Simulation summary

When the dissociation of SiClOC(CH3)(CHC(CH3)(O))* into acac* and SiCl* on Si-terminated NiSi2(111) (acac: acetylacetonate) is calculated with harmonic transition-state theory on RPBE//rev-vdW-DF2, the lg(k_fwd/s⁻¹) at 200 °C is 3.8, the lg(k_fwd/s⁻¹) at 300 °C is 5.6, the lg(k_fwd/s⁻¹) at 400 °C is 6.9 and the log10 of the reverse rate coefficient in s⁻¹ per surface site at 300 °C, for unit coverages of the reacting species is 6.4.